Calculated properties

DFT-PBEsol run on TiAg3LiSe4 [P-43m, No. 215] finished: cell volume per atom = 24.4 Å³ per atom
DFT-r2SCAN run on Na2GeN2 [I4/mmm, No. 139], under biaxial strain of +1.5% in the (100) plane, other dimensions fixed finished: elastic strain energy = 2.929 meV per atom, mean in-plane stress σ_∥ (positive = tensile) = 1.846 GPa
PBEsol+DMFT run on MoReTaP3 [Cm, No. 8] finished: calculated band gap E_g = 0.00 eV
DFT-r2SCAN run on In3NPSb [P3m1] finished: electronic DOS in a window of about ±0.2 eV centered on the Fermi energy = 0.166 states/eV per atom, directionally averaged bare plasma frequency = 2.129 eV, ab-plane unscreened plasma frequency = 2.482 eV, ρ × λ (directional average) = 68.03 10⁻¹⁶ Ω m², bulk resistivity × MFP, basal plane = 51.82 10⁻¹⁶ Ω m², product of resistivity and electron mean free path along the c direction = 181.6 10⁻¹⁶ Ω m²